With DFT (r2SCAN), we obtain for PdAuSn4 [P4/mmm] an a-axis lattice constant of 4.657 Å and a c-axis length of 6.635 Å. With hybrid DFT (HSE06), we obtain for Zr3NbCo8 [Cm] a density of states within about 0.4 eV of the Fermi energy of 0.836 states/eV per atom. With r2SCAN+SOC, we obtain for Sc substituting for La in La3TiBi5 [P63/mcm] (1 in 12) (remark: doubtful: it includes the strain energy of another functional's geometry) an energy of substitution of 1.63 eV. Calculations on the (001) surface of Ti3Ni2Si4 [C2/m] (20.4 Å film) with r2SCAN+rVV10 yield a surface formation energy of 1.91 J/m^2. With PET-OMAD-S (machine-learned potential), we obtain for Ag5In4 [No. 2] (remark: doubtful) an enthalpy of formation of -0.02 eV/atom. Calculations on Se replacing Br (Se(Br)) in ScIBr [No. 11] (1 in 8) with HSE06+D3(BJ) (remark: doubtful: the cells may differ in a second way, such as a distortion that only some of them made, so their differences needn't come from the stated change) yield a density of states within about 0.4 eV of the Fermi energy of 0.334 states/eV per atom. With DFT (LDA), we obtain for Sb2TeSeBr2 [No. 6] a V/N of 29.8 A^3/atom. Calculations on a neutral P vacancy defect (Vac(P)) (next to 2 B) in GaB3N2P2 [No. 8] (32-atom cell, from the pure elements) with rVV10 yield a formation energy E_f of 1.31 eV.